First-principles data

compound & space group & theory & energy of the cheapest swap of two unlike atoms [eV] \\
\hline
AgSm₃N & Imma & r2SCAN & 3.29 \\